{"compound": "CsLiDy2S4", "space_group": "Cmcm", "method": "r2SCAN+rVV10 shifted to the HSE06 gap", "refractive index na at 589 nm": 2.39, "RI at 589 nm (along b)": 2.33, "n (E ∥ c, λ = 589 nm)": 2.36}
{"compound": "AgTeO₂(NO₃)", "space_group": "Pbcn, No. 60", "method": "r2SCAN shifted to the HSE06 gap", "refractive index na at 589 nm": 2.07, "RI at 589 nm (along b)": 2.04, "n (E ∥ c, λ = 589 nm)": 2.08}
{"compound": "C₆H₈N₂O₂", "space_group": "P2₁/c, No. 14", "method": "r2SCAN+rVV10 shifted to the HSE06 gap", "n(589 nm) at 39° from c": 1.54, "RI at 589 nm (along b)": 2.01, "index of refraction at 589 nm along a principal axis tilted 51° from a": 2.51}
{"compound": "LiTlCa₂Cl₆", "space_group": "R3, No. 146", "method": "r2SCAN+rVV10 shifted to the HSE06 gap", "ordinary refractive index at 589 nm": 1.80, "n (E ∥ c, λ = 589 nm)": 1.78}
{"compound": "AgInI₄", "space_group": "I-4, No. 82", "method": "r2SCAN shifted to the HSE06 gap+SOC", "ordinary refractive index at 589 nm": 2.28, "n (E ∥ c, λ = 589 nm)": 2.29}
{"compound": "CsK₂I₃", "space_group": "Immm, No. 71", "method": "r2SCAN shifted to the HSE06 gap+SOC", "refractive index na at 589 nm": 1.75, "RI at 589 nm (along b)": 1.76, "n (E ∥ c, λ = 589 nm)": 1.76}
{"compound": "Cd₂GeSiP₄", "space_group": "I-4, No. 82", "method": "r2SCAN shifted to the HSE06 gap", "ordinary refractive index at 589 nm": 3.56, "n (E ∥ c, λ = 589 nm)": 3.62}
{"compound": "Cu₂AuF₈", "space_group": "C2/m, No. 12", "method": "r2SCAN+rVV10 shifted to the HSE06 gap", "index of refraction at 589 nm along a principal axis tilted 30° from a": 1.69, "RI at 589 nm (along b)": 1.77, "n(589 nm) at 12° from c": 2.17}
{"compound": "Na₄OsH₆", "space_group": "R-3c, No. 167", "method": "r2SCAN shifted to the HSE06 gap+SOC", "ordinary refractive index at 589 nm": 1.94, "n (E ∥ c, λ = 589 nm)": 1.96}
{"compound": "ZnCoF₅", "space_group": "P-1, No. 2", "method": "r2SCAN+U shifted to the HSE06 gap", "n(589 nm) at 51° from c": 1.54, "index of refraction at 589 nm along a principal axis tilted 48° from a": 1.60, "n (λ = 589 nm, E at 44° to b)": 1.75}
{"compound": "Na2MnSe2", "space_group": "Ibam", "method": "r2SCAN+rVV10 shifted to the HSE06 gap", "refractive index na at 589 nm": 2.32, "RI at 589 nm (along b)": 2.24, "n (E ∥ c, λ = 589 nm)": 2.39}
{"compound": "alpha-FASI", "space_group": "Amm2, No. 38", "method": "r2SCAN shifted to the HSE06 gap+SOC", "refractive index na at 589 nm": 2.99, "RI at 589 nm (along b)": 2.94, "n (E ∥ c, λ = 589 nm)": 2.87}